Formula; Symmetry; lab value; Theory; E_form [eV atom⁻¹]
Sn₄ZrGa₂O₁₃; P2/m, monoclinic; -; HSE06 hybrid DFT; -2.02
GdAg7V8O8F32; P1; -; r2SCAN meta-GGA; -2.62
La5Sn3Se; P63/mcm; -; DFT-LDA; -1.08
Cu₂Li₂SiTe₃Se; Pnma, orthorhombic; -; r2SCAN meta-GGA; -0.52
monoclinic CoSb₂; P2₁/c, monoclinic; formation enthalpy -54 kJ/mol (298 K); r2SCAN meta-GGA; -0.09
In₄Cu₄PTe₇; F4̄3m, cubic; -; r2SCAN meta-GGA; -0.31
Mg₄Fe₇InS₈O₃₂F₈; P1̄, triclinic; -; r²SCAN+U; -2.00
Al₄MgN₄; R3̄m, rhombohedral; -; r2SCAN meta-GGA; -1.26